Relaxed structures from a DFT study of these cases:
- bulk polar (Pca21) ZrO2; stress-free
- bulk CsCl-type CoAl; stress-free
- a shorted capacitor of polar (Pca21) ZrO2 (001) between CoAl(110) electrodes; 8 cation planes thick, CsCl-type CoAl strained to fit the film, abrupt single-domain model

They can include metastable forms, forms that only their symmetry keeps from distorting, and reference structures, such as a clean host or a free molecule. Many lattices were held, and may come from another functional. Learned potentials proposed many of the starting structures, and made any amorphous part.

A periodic stack of film and electrode (40 Al, 40 Co, 96 O and 48 Zr atoms), relaxed in r2SCAN+rVV10 with its third lattice vector free:
224
Lattice="5.2694 0 0 0 15.1772 0 -1.8352 -6.6812 31.1801" pbc="T T T"
Zr 2.398 2.627 0.04
Zr 2.427 7.728 0.03
Zr 5.027 -0.016 0.129
Zr 5.052 10.032 0.125
Zr 2.408 12.738 0.095
O 3.342 6.014 0.641
O 0.701 6.695 0.663
O 3.3 11.076 0.736
O 0.662 11.778 0.678
O 3.306 0.967 0.762
O 0.728 1.578 0.82
O 3.995 3.598 1.108
O 1.369 4.055 1.219
O 3.978 8.652 1.294
O 1.352 9.113 1.304
O 3.975 13.706 1.27
O 1.347 14.141 1.278
Zr 2.76 5.03 2.511
Zr 2.733 -0.039 2.603
Zr 0.115 2.66 2.555
Zr 0.137 7.686 2.582
Zr 2.754 10.056 2.624
Zr 0.111 12.765 2.602
O 4.53 0.928 3.222
O 1.882 1.675 3.249
O 4.551 5.97 3.183
O 1.927 6.734 3.198
O 4.556 11.017 3.207
O 1.906 11.796 3.212
O 3.812 3.626 3.74
O 1.188 4.044 3.777
O 3.843 8.664 3.832
O 1.202 9.082 3.834
O 3.821 13.737 3.814
O 1.183 14.15 3.821
Zr -0.218 -0.043 5.122
Zr 2.42 2.665 5.096
Zr -0.209 5.007 5.089
Zr 2.427 7.711 5.132
Zr -0.209 10.05 5.134
Zr 2.42 12.77 5.127
O 3.258 0.918 5.726
O 0.632 1.691 5.734
O 3.267 5.968 5.713
O 0.625 6.746 5.714
O 3.258 11.017 5.717
O 0.622 11.805 5.722
O 3.984 3.619 6.318
O 1.345 4.048 6.332
O 1.341 -1.018 6.354
O 3.976 8.671 6.372
O 1.341 9.098 6.37
O 3.975 13.736 6.353
Zr 2.752 -0.051 7.646
Zr 0.119 2.661 7.634
Zr 2.756 5.01 7.632
Zr 0.118 12.771 7.649
Zr 0.125 7.715 7.664
Zr 2.758 10.058 7.665
O 4.553 0.909 8.239
O 1.914 1.697 8.245
O 4.557 5.962 8.233
O 1.927 6.76 8.234
O 4.558 11.017 8.242
O 1.924 11.816 8.234
O 3.833 -1.443 8.887
O 1.2 -1.017 8.884
O 3.834 3.619 8.867
O 1.199 4.049 8.875
O 3.842 8.669 8.909
O 1.208 9.107 8.907
Zr -0.216 -0.062 10.165
Zr 2.418 2.669 10.16
Zr -0.216 5.019 10.169
Zr 2.413 7.721 10.199
Zr -0.222 10.054 10.197
Zr 2.419 12.76 10.175
O 3.234 5.948 10.736
O 0.598 6.786 10.733
O 3.235 10.995 10.742
O 0.6 11.829 10.74
O 3.247 0.902 10.751
O 0.613 1.702 10.752
O 3.972 -1.45 11.419
O 1.328 -1.016 11.411
O 3.963 3.617 11.404
O 1.337 4.054 11.413
O 3.955 8.662 11.452
O 1.32 9.118 11.452
Zr 0.129 -2.434 12.698
Zr 2.752 -0.061 12.664
Zr 0.114 2.659 12.66
Zr 2.764 5.037 12.697
Zr 0.133 7.726 12.73
Zr 2.767 10.052 12.729
O -0.703 0.879 13.246
O 1.932 1.719 13.24
O -0.649 5.903 13.172
O 1.977 6.835 13.18
O -0.663 10.953 13.197
O 1.981 11.873 13.182
O 3.836 -1.457 13.947
O 1.226 -0.982 13.948
O 3.861 3.58 13.94
O 1.199 4.054 13.94
O 3.88 8.655 14.006
O 1.245 9.129 14.007
Zr 2.383 2.669 15.144
Zr 2.387 -2.419 15.188
Zr -0.254 -0.086 15.156
Zr -0.249 5.016 15.182
Zr 2.419 7.705 15.241
Zr -0.218 10.083 15.249
O 3.127 5.798 15.436
O 0.501 -3.199 15.471
O 0.519 6.848 15.553
O 3.153 10.935 15.576
O 3.197 0.885 15.697
O 0.563 1.7 15.688
O 3.865 -1.437 16.509
O 1.222 -0.946 16.535
O 3.852 3.535 16.518
O 1.232 4.017 16.49
O 3.951 8.63 16.543
O 1.311 9.156 16.544
Zr 2.704 5.044 17.531
Zr 0.075 -2.433 17.573
Zr 2.715 0.037 17.614
Zr 0.076 2.551 17.594
O 2.204 7.012 17.598
Zr 0.172 7.673 17.644
O -0.446 10.784 17.628
Zr 2.802 10.092 17.67
O 2.008 -3.184 17.849
O -0.614 5.766 17.766
O -0.666 0.738 18.096
O 1.962 1.843 18.098
Al 2.803 7.181 19.43
Al 0.167 10.607 19.443
Co -0.882 5.206 19.72
Co 1.743 -2.588 19.806
Co -0.849 1.325 20.016
Co 1.79 1.271 20.023
Al 0.453 -0.643 20.115
Al 3.086 3.248 20.062
Co 1.775 5.148 20.116
Co -0.839 -2.542 20.203
Co -1.037 8.813 20.196
Co 1.616 8.991 20.194
Al 3.087 -0.701 20.31
Al 0.447 3.291 20.273
Al 0.39 7.032 20.391
Al 3.033 10.78 20.434
Al 3.079 5.13 22.042
Al 0.44 1.302 22.123
Al 3.075 1.291 22.128
Al 0.426 5.119 22.149
Al 0.439 -2.515 22.156
Al 3.065 -2.51 22.237
Co 1.739 -0.603 22.241
Co -0.902 3.192 22.188
Co 1.777 3.202 22.199
Al 0.387 8.903 22.219
Al 3.02 8.897 22.236
Co -0.877 -4.39 22.338
Co -0.864 -0.603 22.262
Co -0.935 7.007 22.295
Co 1.758 7.009 22.273
Co 1.697 -4.386 22.351
Co -0.883 1.29 24.224
Co 1.744 1.29 24.215
Al 0.432 3.189 24.192
Al 3.061 3.183 24.238
Co -0.911 5.082 24.157
Co 1.762 5.092 24.175
Al 3.054 -4.375 24.311
Co -0.889 -2.487 24.329
Co 1.738 -2.479 24.304
Al 0.427 -0.597 24.285
Al 3.067 -0.596 24.281
Al 0.42 6.992 24.273
Al 3.056 6.997 24.295
Co -0.893 8.897 24.32
Co 1.726 8.894 24.322
Al 0.417 -4.378 24.375
Al 0.423 5.086 26.121
Co -0.862 3.175 26.219
Co 1.715 3.179 26.223
Co -0.886 -0.589 26.336
Co 1.739 -0.576 26.316
Al 0.428 1.304 26.307
Al 3.062 1.311 26.276
Al 3.065 5.047 26.264
Co 1.758 6.961 26.346
Al 3.059 8.952 26.266
Co -0.92 -4.384 26.424
Co 1.758 -4.387 26.383
Al 0.428 -2.474 26.387
Al 3.05 -2.48 26.403
Co -0.889 6.97 26.358
Al 0.426 8.9 26.38
O 2.993 7.868 27.736
Co 1.57 4.972 28.142
Al 3.047 3.223 28.201
Co -0.735 4.952 28.152
Al 0.444 -4.302 28.322
Co -0.882 1.289 28.292
Co 1.742 1.292 28.301
Co -0.917 -2.383 28.433
Co 1.744 -2.439 28.438
Al 3.041 -0.539 28.361
Al 0.439 -0.58 28.476
Al 0.425 6.961 28.504
Co -0.873 8.975 28.502
Co 1.712 9.022 28.619
Al 3.055 -4.278 28.852
Al 3.053 6.477 28.944
Al 0.425 3.161 28.953
O -0.887 7.414 29.872
O 1.741 7.434 29.918
O -0.823 2.245 30.001
O 1.772 2.374 29.968
O -1.147 -3.383 30.081
Zr 3.241 -1.681 31.113
